Simulation summary

PBEsol predicts that Al substituting for Ni at the Σ5 (310)[001] symmetric tilt grain boundary in CsCl-type NiAl (one antisite atom per 0.78 nm²) (remark: not checked against measurements) has a Rice-Wang change in the work of separation per antisite atom (negative if embrittling) (antisite atom at its most stable site on either fracture surface) of -1.17 eV. r²SCAN gives Si substituting for Ti at the coincidence interface of C54 TiSi2(001) with Ru(0001) (one antisite atom per 0.79 nm², matched at 1:3 surface cells, rotated by 29.9°, Ru strained by 2% and 1.4%, with a the shortest axis and c the longest) (remark: this method missed its lab check; an idealized interface, with no sites tried inside the Ru; the conductor would break within itself first) a Rice-Wang change in the work of separation per antisite atom (negative if embrittling) (antisite atom on the TiSi2 fracture surface) of -0.78 eV and a change in the work of separation per area (antisite atom on the TiSi2 fracture surface) of -0.16 J/m². r²SCAN predicts that Ni substituting for Si at the metastable form of the coincidence interface of Si-terminated NiSi2(111) with O-terminated α-quartz SiO2(0001) (0.88 nm² per antisite atom, 7:4 surface unit cells, rotation angle 19.1°, misfit strains of 2.4% and 2.4% taken up by SiO₂) (remark: this method missed its lab check; an idealized interface, with no sites tried inside the SiO2; the partner has distorted; the clean interface may be only metastable; the fracture surfaces are metastable; the conductor would break within itself first; the bare oxygen-rich face may have a lower form) has a Rice-Wang change in the work of separation per antisite atom (negative if embrittling) (antisite atom on the NiSi2 fracture surface) of -1.47 eV and a change in the work of separation per area (antisite atom on the NiSi2 fracture surface) of -0.27 J/m². RPBE gives Al₃Sc(111)/SiO₂(0001) coincidence interface (α-quartz, O-terminated), Sc on Al site (0.87 nm² per antisite atom, 3:4 surface unit cells, rotation angle 30°, misfit strains of 1.7% and 1.7% taken up by SiO₂) (remark: the same calculation in r2SCAN missed its lab check; an idealized interface, with no sites tried inside the SiO2; the partner has distorted; a lower structure may exist; the conductor would break within itself first; the fracture surfaces are metastable; the bare oxygen-rich face may have a lower form) a Rice-Wang change in the work of separation per antisite atom (negative if embrittling) (antisite atom on the Al3Sc fracture surface) of 0.97 eV. r²SCAN gives substitutional Al on the Sc site at the Al₃Sc(111)/Ti(0001) coincidence interface (one antisite per 0.87 nm² of interface, 1:4 surface-cell match, rotation angle 0°, Ti under -1.6% and -1.6% in-plane strain) (remark: this method missed its lab check; an idealized interface, with no sites tried inside the Ti; the conductor would break within itself first) a Rice-Wang change in the work of separation per antisite atom (negative if embrittling) (antisite atom on the Ti fracture surface) of 1.48 eV and a change in the work of separation per area (antisite atom on the Ti fracture surface) of 0.27 J/m². r²SCAN predicts that Si substituting for Ti at the metastable form of the coincidence interface of C54 TiSi2(001) with N-terminated wurtzite AlN(000-1) (0.79 nm² per antisite atom, 4:9 coincidence of surface unit cells, 0.1° in-plane rotation, strain in AlN of 2.5% and 1.9%, a-axis shortest and c-axis longest) (remark: this method missed its lab check; an idealized interface, with no sites tried inside the AlN; the clean interface may be only metastable; the conductor would break within itself first; includes a transfer of charge that parted faces wouldn't have) has a Rice-Wang change in the work of separation per antisite atom (negative if embrittling) (antisite atom on the AlN fracture surface) of -3.34 eV and a change in the work of separation per area (antisite atom on the AlN fracture surface) of -0.68 J/m². RPBE predicts that W on the Si site at the coincidence interface between tetragonal WSi₂(110) and Ti-terminated TiN(111) (0.71 nm² per antisite atom, 4:9 surface unit cells, rotation angle 0.2°, misfit strains of 1.2% and 0.4% taken up by TiN) (remark: the same calculation in r2SCAN missed its lab check; an idealized interface, with no sites tried inside the TiN; the conductor would break within itself first) has a Rice-Wang change in the work of separation per antisite atom (negative if embrittling) (antisite atom on the WSi2 fracture surface) of -0.88 eV. RPBE gives Si substituting for Ti at the metastable form of the coincidence interface of C54 TiSi2(001) with N-terminated TiN(111) (1.38 nm² per antisite atom, 7:19 coincidence of surface unit cells, 4.2° in-plane rotation, strain in TiN of -3.1% and -3.6%, a-axis shortest and c-axis longest) (remark: the same calculation in r2SCAN missed its lab check; an idealized interface, with no sites tried inside the TiN; the clean interface may be only metastable; the fracture surfaces are metastable; the host has moments that may be an artifact; the conductor would break within itself first) a Rice-Wang change in the work of separation per antisite atom (negative if embrittling) (antisite atom on the TiN fracture surface) of -3.90 eV. r²SCAN predicts that substitutional Si on Mo sites at the (103)[010] symmetric tilt grain boundary of C11b-MoSi₂ (antisite atoms at a planar density of 1 per 0.99 nm²) (remark: not checked against measurements) has a Rice-Wang change in the work of separation per antisite atom (negative if embrittling) (antisite atom at its most stable site on either fracture surface) of -3.40 eV, a change in the work of separation per area (antisite atom at its most stable site on either fracture surface) of -0.55 J/m² and a free-surface segregation energy from a substitutional site in bulk MoSi2 (negative if bound) (antisite atom at its most stable site on either fracture surface) of -4.68 eV. PBEsol predicts that Mo substituting for Si at the coincidence interface of tetragonal MoSi2(110) with TiN(001) (one antisite atom per 1.06 nm², matched at 6:12 surface cells, rotated by 1.7°, TiN strained by 2.7% and -3.8%) (remark: the same calculation in r2SCAN missed its lab check; an idealized interface, with no sites tried inside the TiN) has a Rice-Wang change in the work of separation per antisite atom (negative if embrittling) (antisite atom on the TiN fracture surface) of 6.38 eV. PBEsol predicts that RhAl (CsCl prototype), Σ3 (112)[1-10] symmetric tilt grain boundary, Al on Rh site (antisite atoms at a planar density of 1 per 0.87 nm²) (remark: not checked against measurements) has a Rice-Wang change in the work of separation per antisite atom (negative if embrittling) (antisite atom at its most stable site on either fracture surface) of -1.69 eV. RPBE gives Si substituting for Co at the Σ9 (221)[1-10] symmetric tilt grain boundary in fluorite CoSi2 (one antisite atom per 1.27 nm²) (remark: not checked against measurements) a Rice-Wang change in the work of separation per antisite atom (negative if embrittling) (antisite atom at its most stable site on either fracture surface) of -1.08 eV.